Computed values

compound  space group  system  theory  remark  result
(102)-oriented SbAsS3 surface  Pnma, no. 62  outermost layer half a layer of S, subsurface Sb, from the bulk band edges  HSE06  -  conduction band minimum below the vacuum level 3.88 eV
Ba2Bi2O5  P2_1/c, no. 14  nickel dopant on a bismuth site (NiBi)  HSE06  -  ε(3+/0) − Ev 0.37 eV; Ec − ε(3+/0) 2.64 eV; ε(0/-) − Ev 0.96 eV; Ec − ε(0/-) 2.05 eV; ε(-/2-) − Ev 2.75 eV; Ec − ε(-/2-) 0.26 eV
defect chalcopyrite CdAl2Te4  I-4, no. 82  nitrogen dopant on a tellurium site (NTe)  r²SCAN+rVV10 with HSE06 band edges  further charges may be stable  ε(0/-) − Ev 0.52 eV; Ec − ε(0/-) 2.05 eV
(110)-oriented ZrRuRhAl surface  F-43m, no. 216  outermost layer ZrRuRhAl, subsurface ZrRuRhAl  r2SCAN  -  isotropic surface stress f (tensile positive) 3.5 N/m